DFT results

bare NiSi(010), in the setting Pnma, whose b is the shortest axis versus methylated amorphous SiO2 (a model of SiOCH), with 2.8 Si-CH3 and 1.4 OH per nm², initial uptake of bis(ethylcyclopentadienyl)ruthenium with no inhibitor, p_precursor = 10 Pa | transition-state theory on optB88-vdW//r²SCAN+rVV10 (no better than guessing on published processes) (remark: r2SCAN+rVV10 missed its lab check on sticking probabilities; first steps on ideal surfaces, not a film's selectivity; one patch of a glass that a learned potential made; the limits are for a further step that takes 1 s or no time; the slab has a lower form; the slab may have a lower form; this approach missed its lab check on selectivity; uptake on NiSi(010) may be too high; uptake on SiOCH may be too high) | lower limit of lg(r_NiSi(010)/r_SiOCH) at 150 °C: 14.4 | upper-bound log10 uptake-rate ratio NiSi(010)/SiOCH at 150 °C: 18.1